compound & symmetry & theory & remark & total energy with respect to the P2/c structure [meV/atom] \\
\hline
TiHfTe$_{4}$ & P2/m & HSE06+D3(BJ) & doubtful: it includes the strain energy of another functional's geometry & 0.320 \\